Relaxed structures from a DFT study of N on P's site next to P on In's site in InP (F-43m)

They can include metastable forms and reference structures, such as a clean host or a free molecule. Learned potentials proposed many of the starting structures, and made any amorphous part.

A periodic cell (In127NP128, charge +2), relaxed in r2SCAN:
256
Lattice="-11.8135 11.8135 11.8135 11.8135 -11.8135 11.8135 11.8135 11.8135 -11.8135" pbc="T T T"
P 10.338 13.285 -10.336
In 11.82 8.868 -8.854
In 8.864 11.809 -8.86
P 7.38 7.39 -7.38
P 13.308 7.396 -7.385
P 10.34 10.339 -7.377
P 7.384 13.274 -7.377
In 8.857 8.867 -5.908
In 5.907 11.806 -5.897
In 8.864 14.751 -5.906
P 10.351 7.389 -4.44
P 16.243 7.381 -4.412
P 7.382 10.331 -4.421
P 4.437 13.274 -4.403
P 7.376 16.224 -4.442
In 8.846 5.933 -2.994
In 5.894 8.859 -2.954
In 8.859 11.816 -2.951
In 17.724 2.955 -2.946
In 14.763 5.902 -2.947
In 11.816 8.863 -2.946
In 2.944 11.81 -2.929
In 5.912 14.768 -2.936
In 2.957 17.723 -2.938
P 1.48 1.478 -1.475
P 19.199 1.475 -1.477
P 4.427 4.424 -1.48
P 10.36 4.428 -1.503
P 16.23 4.419 -1.466
P 1.476 7.375 -1.463
P 7.38 7.373 -1.475
P 13.281 7.368 -1.466
P 4.428 10.329 -1.465
P 10.337 10.337 -1.477
P 7.386 13.288 -1.469
P 4.431 16.246 -1.464
P 1.48 19.196 -1.465
P 1.484 13.288 -1.444
In 8.555 3.185 -0.292
In 0.005 -0.001 0.003
In 2.958 2.946 0.009
In 14.787 2.931 0.019
In 0.003 5.895 0.012
In 5.877 5.919 -0.003
In 11.793 5.925 0.019
In 17.717 5.889 0.014
In 2.952 8.853 0.01
In 8.848 8.874 -0.01
In 14.751 8.856 0.015
In 0.003 11.808 0.025
In 5.904 11.815 0.004
In 2.962 14.773 0.021
In 0.008 17.727 0.021
P 7.499 -1.362 1.373
P 1.485 -1.475 1.48
P 13.285 -1.485 1.52
P 19.197 -1.481 1.479
P 4.445 1.459 1.479
P 16.264 1.469 1.477
P 1.484 4.414 1.484
P 7.376 4.424 1.52
P 13.241 4.379 1.474
P 19.198 4.418 1.483
P -1.472 7.369 1.487
P 4.431 7.374 1.496
P 10.33 7.402 1.477
P 16.222 7.36 1.48
P 1.485 10.328 1.491
P 7.38 10.336 1.479
P 13.279 10.337 1.483
P -1.469 13.297 1.493
P 4.44 13.293 1.486
P 10.333 13.29 1.477
P 1.51 16.275 1.493
P -1.473 19.206 1.487
N 8.642 -0.221 1.792
In 0.019 14.785 2.95
In 3.006 17.772 2.947
In 11.674 -2.86 2.981
In 17.72 -2.947 2.959
In 6.015 -2.846 2.976
In 2.958 -0.008 2.964
In 14.804 0.012 2.954
In 6 2.814 2.982
In 0.004 2.937 2.958
In 17.736 2.948 2.968
In 2.994 5.848 2.964
In -2.949 5.894 2.958
In 8.873 5.942 2.953
In 14.755 5.893 2.966
In 0.02 8.832 2.956
In 5.914 8.858 2.959
In 11.809 8.874 2.967
In -2.954 11.811 2.953
In 2.966 11.81 2.953
In 8.857 11.816 2.953
In 5.916 14.772 2.959
In -2.955 17.732 2.953
P 9.28 0.415 3.106
In 11.971 3.109 3.255
P 7.392 -4.416 4.446
P 13.209 -4.359 4.418
P 4.446 -1.469 4.446
P 16.233 -1.481 4.442
P 10.172 -1.299 4.432
P 7.565 1.312 4.431
P 1.483 1.468 4.437
P 4.502 4.349 4.418
P -1.476 4.412 4.429
P 16.231 4.41 4.431
P 1.507 7.346 4.424
P 7.38 7.372 4.441
P 13.272 7.369 4.431
P -1.471 10.319 4.416
P 4.437 10.332 4.433
P 10.322 10.335 4.436
P 1.488 13.294 4.421
P 7.387 13.292 4.436
P -1.472 16.254 4.421
P 4.443 16.26 4.428
P 13.31 1.415 4.497
P 10.277 4.449 4.496
In 5.908 -5.897 5.918
In 11.795 -5.889 5.909
In 17.7 -5.892 5.895
In 2.965 -2.953 5.918
In 14.737 -2.951 5.91
In 8.819 -2.928 5.938
In 0.004 -0.003 5.917
In 5.935 -0.04 5.937
In 2.972 2.934 5.91
In 0.016 5.88 5.892
In 5.911 5.876 5.911
In 17.716 5.895 5.904
In -2.956 8.848 5.885
In 2.969 8.839 5.895
In 8.854 8.859 5.917
In 14.757 8.854 5.904
In 0.014 11.798 5.87
In 5.915 11.809 5.905
In 11.799 11.816 5.907
In -2.968 14.78 5.87
In 2.961 14.776 5.889
In 0.011 17.726 5.889
In 11.768 -0.017 5.978
In 8.845 2.907 5.978
In 14.793 2.955 5.96
In 11.817 5.932 5.96
P -1.48 13.286 7.33
P 7.382 -7.378 7.392
P 13.277 -7.371 7.38
P 10.328 -4.405 7.384
P 16.226 -4.425 7.38
P 1.484 -1.48 7.392
P 13.277 -1.482 7.408
P -1.473 1.474 7.39
P 4.457 1.467 7.384
P 1.49 4.416 7.38
P 7.379 4.416 7.408
P 13.287 4.425 7.406
P -1.484 7.355 7.352
P 4.436 7.365 7.381
P 10.322 7.389 7.41
P 16.23 7.369 7.369
P -4.442 10.324 7.358
P 1.483 10.327 7.364
P 7.379 10.334 7.393
P 13.273 10.328 7.372
P 4.437 13.303 7.374
P -4.439 16.249 7.363
P 1.481 16.246 7.375
P 7.374 -1.486 7.454
P 10.345 1.485 7.457
In -2.952 5.878 8.839
In -5.919 8.846 8.833
In 0.013 8.81 8.8
In -2.951 11.816 8.783
In 2.981 11.798 8.819
In -5.957 14.781 8.798
In -0.014 14.752 8.791
In 11.811 -8.855 8.864
In 8.858 -5.898 8.865
In 14.755 -5.904 8.859
In 5.891 -2.97 8.906
In 11.805 -2.96 8.889
In 2.963 -0.003 8.865
In 8.857 -0.004 8.915
In 5.9 2.944 8.889
In 0.006 2.95 8.864
In 11.825 2.964 8.916
In 2.957 5.895 8.859
In 8.858 5.896 8.884
In 5.906 8.847 8.86
In 11.816 8.864 8.878
In 8.864 11.811 8.862
P 10.336 -7.38 10.339
P 1.482 1.475 10.339
P -1.474 4.432 10.338
P -4.45 7.351 10.292
P 1.471 7.38 10.334
P 7.377 7.381 10.348
P -7.414 10.316 10.293
P -1.527 10.284 10.269
P 4.42 10.333 10.339
P 10.336 10.339 10.345
P -4.484 13.24 10.267
P 1.476 13.313 10.311
P 7.38 -4.445 10.362
P 4.417 -1.481 10.362
P 10.338 -1.486 10.371
P 7.375 1.477 10.371
P 4.422 4.429 10.351
P 10.336 4.437 10.37
In 0.233 11.509 11.523
In 8.865 -8.864 11.814
In 8.856 -2.965 11.837
In -0.002 0.004 11.814
In 5.896 -0.005 11.837
In -2.953 2.957 11.817
In 2.942 2.956 11.825
In 8.856 2.955 11.839
In -5.909 5.911 11.823
In -0.006 5.91 11.822
In 5.9 5.904 11.823
In -2.986 8.793 11.775
In 2.966 8.83 11.811
In -8.855 8.856 11.823
In 8.863 8.856 11.817
In -5.973 11.781 11.774
In 5.923 11.8 11.804
P 7.374 -1.487 13.304
P 4.417 1.48 13.301
P -4.427 4.437 13.293
P 1.462 4.436 13.298
P 7.375 4.438 13.304
P -1.494 7.397 13.292
P 4.422 7.383 13.309
P -7.302 7.463 13.305
In 5.893 -2.969 14.771
In 2.941 0.003 14.771
In -0.015 2.956 14.771
In 5.88 2.972 14.769
In -2.961 5.911 14.778
In 2.895 5.946 14.777
P 7.374 -4.447 16.237
P 4.415 -1.487 16.237
P 1.46 1.476 16.242
P 7.367 1.481 16.23
P 4.394 4.46 16.237
P -1.484 4.436 16.251
In 5.895 -0.003 17.698
In -2.956 2.956 17.73
In 2.927 2.968 17.705
P -1.478 1.479 19.203
P 4.402 1.468 19.165
In 2.926 0 20.653

A periodic cell (In127NP128, charge +2), relaxed in HSE06:
256
Lattice="-11.8042 11.8042 11.8042 11.8042 -11.8042 11.8042 11.8042 11.8042 -11.8042" pbc="T T T"
P 13.266 10.33 -10.33
In 11.793 8.855 -8.847
In 8.857 11.801 -8.843
P 7.38 7.372 -7.366
P 13.277 7.381 -7.375
P 10.317 10.311 -7.355
P 7.385 13.284 -7.364
In 5.899 5.904 -5.892
In 11.8 5.9 -5.895
In 8.856 8.82 -5.864
In 14.742 8.845 -5.891
In 5.91 11.807 -5.893
In 11.791 11.796 -5.891
P 7.384 4.416 -4.416
P 13.268 4.421 -4.413
P 10.317 7.32 -4.37
P 16.224 7.377 -4.42
P 7.378 10.322 -4.417
P 13.271 10.319 -4.417
P 10.324 13.282 -4.418
In 11.767 2.956 -2.953
In 5.888 14.763 -2.957
In 5.93 2.954 -2.921
In 17.71 2.961 -2.945
In 8.858 5.813 -2.866
In 14.744 5.898 -2.94
In 5.902 8.843 -2.949
In 11.796 8.832 -2.936
In 8.85 11.803 -2.945
In 2.955 17.71 -2.949
P 19.19 1.482 -1.483
P 4.427 4.421 -1.474
P 16.217 4.421 -1.464
P 13.256 7.342 -1.452
P 7.385 7.361 -1.467
P 4.413 10.327 -1.493
P 10.329 10.326 -1.473
P 1.481 13.284 -1.468
P 7.367 13.284 -1.484
P 4.439 16.254 -1.466
P 1.487 19.188 -1.47
P 7.436 1.46 -1.423
P 10.293 4.263 -1.324
In 5.929 0.047 0.042
In 2.933 2.957 -0.008
In 14.757 2.956 0.037
In 11.785 5.849 0.019
In 5.915 5.881 -0.006
In 17.698 5.9 0.004
In 2.956 8.845 -0.005
In 14.739 8.832 0.007
In 8.856 8.851 0.004
In 0.008 11.805 0.011
In 5.894 11.803 -0.012
In 2.961 14.769 0.003
In 8.849 14.751 -0.003
In 0.007 17.713 0.004
In 8.869 2.73 0.273
P 13.327 -1.483 1.485
P 4.408 1.481 1.484
P 16.254 1.477 1.471
P 22.124 1.478 1.468
P 13.127 4.263 1.511
P 1.467 4.427 1.473
P 7.399 4.402 1.506
P 16.174 7.32 1.486
P -1.476 7.378 1.476
P 4.44 7.359 1.471
P 10.328 7.366 1.476
P 1.486 10.321 1.476
P 7.376 10.331 1.467
P 13.277 10.326 1.475
P -1.469 13.282 1.483
P 4.43 13.283 1.471
P 1.505 16.262 1.481
P -1.476 19.182 1.476
P 7.621 -1.176 1.659
N 9.838 1.366 1.966
P 8.969 0.307 2.835
In 11.73 -2.871 2.903
In 2.918 0.007 2.948
In 11.53 2.73 2.935
In -0.012 2.95 2.948
In 5.916 2.926 2.933
In 14.67 5.813 2.946
In 2.969 5.878 2.944
In 0.01 8.843 2.947
In 5.903 8.857 2.941
In 11.8 8.851 2.948
In 2.957 11.806 2.945
In 8.861 11.803 2.943
In 0.014 14.773 2.945
In 5.902 14.756 2.95
In 5.973 -2.853 3.001
In 17.722 -2.948 2.957
In 14.797 0.021 2.956
In 17.725 2.954 2.958
In -2.952 5.905 2.951
In 8.841 5.925 2.962
In -2.952 17.709 2.952
In 2.99 17.754 2.952
P 10.145 -1.176 4.183
P 7.531 1.334 4.273
P 7.391 -4.411 4.412
P 13.216 -4.343 4.403
P 4.407 -1.461 4.425
P 16.236 -1.473 4.43
P 1.458 1.474 4.433
P 13.227 1.46 4.367
P -1.482 4.426 4.427
P 4.454 4.387 4.43
P 10.298 4.402 4.405
P 16.219 4.416 4.419
P 1.49 7.359 4.42
P 7.371 7.387 4.433
P 13.271 7.361 4.419
P -1.474 10.324 4.416
P 4.431 10.33 4.42
P 10.337 10.331 4.427
P 1.483 13.286 4.418
P 7.386 13.284 4.418
P -1.472 16.235 4.423
P 4.432 16.244 4.424
In 8.803 -2.853 5.831
In 5.898 -5.893 5.906
In 11.793 -5.872 5.887
In 14.742 -2.935 5.898
In 5.93 -0.047 5.874
In 11.762 0.047 5.874
In 2.947 2.937 5.901
In 8.87 2.926 5.888
In -2.953 2.966 5.922
In 14.724 2.954 5.873
In 0.005 5.891 5.892
In 5.906 5.895 5.897
In 11.809 5.881 5.889
In 17.695 5.904 5.904
In 2.964 8.842 5.885
In 14.753 8.843 5.901
In -2.958 8.856 5.886
In 8.862 8.857 5.901
In 0.006 11.803 5.878
In 5.916 11.802 5.888
In -2.959 14.759 5.883
In 2.945 14.766 5.898
P 10.311 -4.34 7.303
P 13.228 -1.459 7.335
P 4.467 1.465 7.337
P 7.38 -7.364 7.371
P 13.27 -7.354 7.365
P 16.218 -4.418 7.371
P 7.379 -1.461 7.396
P 10.32 1.481 7.396
P 16.207 1.481 7.357
P 1.479 4.42 7.375
P 7.373 4.387 7.35
P 13.278 4.421 7.377
P -4.431 4.453 7.4
P -7.372 7.386 7.39
P -1.486 7.371 7.363
P 4.432 7.37 7.371
P 10.332 7.359 7.363
P -4.431 10.332 7.372
P 1.485 10.328 7.359
P 7.384 10.33 7.373
P -7.357 13.285 7.401
P -1.472 13.282 7.354
P 4.445 13.296 7.359
In 11.8 -8.839 8.842
In 8.852 -5.855 8.814
In 14.753 -5.898 8.849
In 11.793 -2.938 8.848
In 2.968 -0.008 8.836
In 14.733 0.005 8.833
In 2.961 5.89 8.843
In 8.86 5.878 8.835
In 0.025 8.817 8.803
In 5.919 8.842 8.839
In 11.809 8.845 8.847
In -2.957 11.825 8.81
In 2.997 11.788 8.806
In 8.859 11.806 8.847
In 5.89 -2.959 8.866
In 8.855 0.007 8.885
In 5.903 2.937 8.857
In -0.001 2.951 8.854
In 11.811 2.957 8.871
In -2.956 5.938 8.888
In -5.899 8.869 8.865
In -8.833 11.809 8.875
P 10.322 -7.346 10.299
P 7.375 -4.424 10.331
P 13.273 -4.42 10.317
P 4.416 -1.485 10.336
P 10.329 -1.474 10.342
P 1.49 1.476 10.314
P 7.371 1.473 10.346
P -1.48 4.433 10.331
P 4.429 4.42 10.325
P 10.33 4.427 10.337
P 1.482 7.374 10.321
P 7.384 7.359 10.314
P -1.485 10.321 10.281
P 4.445 10.328 10.318
P 10.328 10.321 10.318
P 1.515 13.31 10.288
P -4.404 7.461 10.392
P -7.336 10.345 10.379
In 0.26 11.567 11.544
In 8.858 -8.835 11.789
In 11.799 -5.895 11.797
In 8.846 -2.949 11.815
In 0.01 -0.001 11.794
In 5.891 -0.008 11.817
In 8.855 2.95 11.816
In 2.95 2.951 11.805
In -5.888 5.932 11.814
In 0.007 5.897 11.796
In 5.911 5.891 11.798
In 3.001 8.817 11.779
In 8.856 8.843 11.794
In -8.849 8.866 11.814
In 5.925 11.803 11.798
In 11.793 11.805 11.796
In -2.904 8.933 11.878
P 7.38 -7.374 13.276
P 7.355 -1.493 13.29
P -1.468 1.477 13.271
P 4.418 1.478 13.284
P -4.428 4.431 13.276
P 1.472 4.433 13.284
P 7.376 4.426 13.286
P -1.479 7.38 13.282
P 4.441 7.371 13.289
P -7.304 7.464 13.296
P 7.387 10.324 13.278
In 5.864 -2.984 14.752
In 2.944 -0.001 14.757
In 8.842 -0.003 14.751
In 0.002 2.947 14.759
In 5.881 2.966 14.757
In -2.95 5.887 14.754
In 2.916 5.938 14.76
P 7.365 -4.432 16.228
P 4.417 -1.482 16.23
P 1.483 1.48 16.241
P 7.364 1.48 16.223
P -1.473 4.431 16.231
P 4.404 4.453 16.234
In 0.012 -0.001 17.714
In 5.892 0.003 17.698
In -2.951 2.951 17.706
In 2.957 2.959 17.72
P 1.493 -1.477 19.195
P -1.472 1.479 19.178
P 1.468 1.479 22.126

A periodic cell (In127NP128), relaxed in r2SCAN:
256
Lattice="-11.8135 11.8135 11.8135 11.8135 -11.8135 11.8135 11.8135 11.8135 -11.8135" pbc="T T T"
In 12.135 9.137 -8.952
In 8.869 11.809 -8.796
P 7.408 7.404 -7.385
P 13.299 7.425 -7.375
P 10.416 10.33 -7.404
P 7.385 13.292 -7.348
In 5.922 5.916 -5.913
In 11.823 5.937 -5.909
In 8.914 8.863 -5.923
In 5.906 11.809 -5.882
P 7.371 4.426 -4.423
P 13.291 4.439 -4.428
P 4.427 7.365 -4.423
P 10.34 7.381 -4.408
P 7.405 10.324 -4.434
P 4.424 13.297 -4.416
In 11.81 2.955 -2.955
In 5.912 8.848 -2.957
In 2.945 5.879 -2.945
In 8.851 5.9 -2.946
In 14.773 5.894 -2.932
In 11.818 8.862 -2.935
In 8.849 11.812 -2.933
In 5.887 14.786 -2.935
In 2.941 17.78 -2.914
P 7.353 1.465 -1.467
P 10.323 4.416 -1.47
P 16.258 4.413 -1.464
P 7.346 7.343 -1.463
P 13.291 7.373 -1.462
P 4.427 10.33 -1.483
P 10.324 10.326 -1.459
P 7.366 13.3 -1.468
P 4.406 16.271 -1.463
P 4.342 4.335 -1.449
P 1.461 19.29 -1.429
In 5.86 -0.002 0.01
In 11.811 0.003 0.002
In 17.74 -0.003 0.001
In 2.841 2.805 0.018
In 8.839 2.939 0.005
In 14.775 2.937 0.004
In 5.85 5.844 -0.001
In 0.003 5.887 0.001
In 11.807 5.891 0.003
In 8.835 8.834 -0.001
In 2.946 8.854 -0.003
In -0.003 11.815 0.002
In 5.889 11.815 0
In 2.931 14.784 0.006
In 0.002 17.767 0.01
N -0.196 0.197 1.078
P 7.354 -1.473 1.483
P 13.295 -1.471 1.479
P 19.238 -1.455 1.479
P -1.335 1.335 1.546
P 4.265 1.309 1.519
P 10.328 1.471 1.481
P 16.258 1.468 1.483
P 1.455 4.389 1.479
P 7.313 4.362 1.487
P 13.292 4.415 1.474
P -1.468 7.369 1.483
P 4.413 7.365 1.472
P 10.309 7.352 1.475
P 1.471 10.332 1.479
P 7.367 10.329 1.468
P -1.471 13.299 1.481
P 4.411 13.296 1.471
P 1.473 16.273 1.483
P -1.309 19.362 1.519
In 17.746 -2.938 2.944
In 2.676 -0.321 2.862
In 5.8 2.856 2.944
In 2.938 5.881 2.944
In 8.816 5.864 2.941
In 14.778 5.891 2.94
In 5.893 8.849 2.943
In 11.804 8.843 2.929
In 8.848 11.816 2.931
In 5.886 14.783 2.938
In -2.856 17.827 2.944
In 5.864 -2.95 2.963
In 11.812 -2.946 2.956
In 8.843 -0.006 2.954
In 14.774 0.002 2.965
In 0.004 2.945 3.017
In 11.81 2.946 2.955
In 17.742 2.944 2.957
In -2.944 5.885 2.957
In -0.002 8.853 2.965
In -2.946 11.817 2.955
In 2.946 11.815 2.956
In 0.006 14.784 2.954
In 2.95 17.763 2.963
P 7.369 -4.421 4.423
P 13.294 -4.428 4.427
P 4.388 -1.486 4.438
P 10.332 -1.471 4.433
P 16.257 -1.479 4.435
P 1.483 1.398 4.409
P 7.356 1.465 4.429
P 13.295 1.485 4.442
P 4.41 4.406 4.429
P 10.325 4.423 4.425
P 16.255 4.425 4.428
P -4.425 7.372 4.428
P 1.479 7.37 4.436
P 7.369 7.37 4.419
P 13.29 7.37 4.403
P -1.485 10.332 4.442
P 4.428 10.333 4.427
P 10.329 10.331 4.397
P -4.423 13.302 4.425
P 1.471 13.295 4.433
P 7.365 13.294 4.4
P -1.465 16.271 4.429
P 4.421 16.258 4.423
P -1.479 4.429 4.465
In 5.902 -5.902 5.905
In 2.974 -2.974 5.947
In 8.85 -2.951 5.904
In 14.773 -2.959 5.91
In -0.011 0.011 5.941
In 5.876 -0.01 5.904
In 11.811 0.005 5.911
In 2.95 2.9 5.89
In -2.959 2.959 5.944
In 8.842 2.951 5.901
In 14.768 2.971 5.923
In -5.911 5.911 5.913
In 0.004 5.908 5.931
In 5.898 5.891 5.9
In 11.812 5.907 5.893
In -2.971 8.859 5.923
In 2.959 8.854 5.91
In 8.856 8.857 5.879
In -0.005 11.816 5.911
In 5.908 11.816 5.898
In -2.951 14.785 5.901
In 2.952 14.777 5.904
P 4.445 -4.445 7.419
P 10.335 -4.432 7.376
P 1.479 -1.479 7.404
P 7.374 -1.477 7.386
P 13.291 -1.478 7.382
P -1.483 1.483 7.419
P 4.433 1.473 7.405
P 10.332 1.488 7.383
P -4.443 4.443 7.404
P 1.489 4.408 7.38
P 7.388 4.442 7.391
P 13.292 4.466 7.404
P -1.484 7.389 7.397
P 4.448 7.386 7.39
P 10.336 7.393 7.364
P -4.466 10.335 7.404
P 1.478 10.336 7.382
P 7.401 10.339 7.373
P -1.488 13.295 7.383
P 4.432 13.292 7.376
In 11.823 8.873 8.813
In 8.869 11.865 8.809
In 8.86 -5.913 8.851
In 5.919 -2.96 8.882
In 11.813 -2.958 8.856
In 2.952 -0.005 8.879
In 8.858 0.003 8.858
In 14.759 0.002 8.866
In 0.002 2.964 8.881
In 5.914 2.963 8.868
In 11.81 2.971 8.862
In -2.972 5.926 8.878
In 2.966 5.901 8.856
In 8.868 5.929 8.864
In -5.967 8.872 8.899
In -0.002 8.868 8.866
In 5.934 8.868 8.869
In -2.971 11.817 8.862
In 2.958 11.814 8.856
In -5.929 14.759 8.864
In 5.913 14.767 8.851
P 10.343 -7.393 10.321
P 7.4 -4.445 10.349
P 13.285 -4.441 10.335
P 10.339 -1.478 10.333
P 7.398 1.491 10.344
P 13.281 1.484 10.337
P -1.486 4.447 10.345
P 10.348 4.461 10.346
P 1.484 7.386 10.33
P -1.484 10.346 10.337
P 4.442 10.342 10.335
P 10.488 10.5 10.292
P 1.478 13.288 10.333
P 7.394 13.285 10.321
P 4.441 -1.477 10.352
P 1.487 1.49 10.354
P 4.471 4.468 10.351
P -4.458 7.408 10.35
P 7.479 7.471 10.365
P -7.476 10.353 10.384
P -11.424 11.425 11.522
In 8.983 -8.983 11.794
In 5.965 -5.965 11.826
In 2.975 -2.975 11.819
In 8.877 -2.961 11.817
In -0.003 0.003 11.816
In 5.923 0.007 11.816
In -2.984 2.984 11.816
In 2.979 2.978 11.813
In 8.875 2.975 11.818
In -0.001 5.924 11.813
In -5.984 5.984 11.83
In 5.97 5.964 11.812
In -2.97 8.883 11.82
In 2.96 8.867 11.81
In 9.009 8.972 11.831
In -9.129 9.13 11.964
P 7.473 -7.473 13.278
P 4.466 -4.466 13.281
P 1.485 -1.485 13.282
P 7.399 -1.478 13.287
P -1.492 1.492 13.277
P 4.461 1.504 13.288
P 1.484 4.446 13.281
P -4.477 4.476 13.278
P 7.452 4.5 13.301
P -1.482 7.402 13.284
P 4.448 7.401 13.286
P -7.498 7.498 13.267
In 2.97 0.009 14.743
In -0.002 2.965 14.745
In 5.922 -2.964 14.754
In 5.949 2.997 14.754
In -2.969 5.928 14.752
In 2.965 5.921 14.757
P 4.443 -1.477 16.216
P 1.482 1.484 16.211
P -1.48 4.449 16.213
P 4.444 4.445 16.232
In 2.961 -2.961 17.676
In 0.004 -0.004 17.671
In 5.907 0.002 17.707
In -2.975 2.975 17.666
In 2.957 2.958 17.692
In -0.003 5.905 17.712
P 1.484 -1.484 19.135
P -1.491 1.491 19.111
P 4.417 -4.417 19.193
P 4.42 1.478 19.178
P -4.429 4.429 19.183
P 1.474 4.412 19.187
In 2.941 -0.009 20.626
In -0.052 2.945 20.622
P 1.314 1.325 22.105
